DFT results

Sr2BiAlS5 (Pnma), Mg incorporated on the Al sublattice | r²SCAN+rVV10, against HSE06's band edges | ionisation energy of the Mg acceptor (EA − E_VBM): 0.63 eV | energy separation between the deepest defect level and the nearest band edge: 0.63 eV
Au4In3Sb3 (P3m1), (11-23) facet | r2SCAN | surface energy: 0.53 J m-2
PbO (R-3) | SCAN | ΔHf: -1.06 eV/atom [lab value: PbO (α, tetragonal, P4/nmm): formation enthalpy -219 kJ/mol]
Rb2Sn2O3 (I2_13) | the study of doping limits (r²SCAN+rVV10, against HSE06's band edges) | p-type Fermi level limit above Ev: -0.97 eV | n-type dopability limit below the conduction-band minimum (CBM): 0.09 eV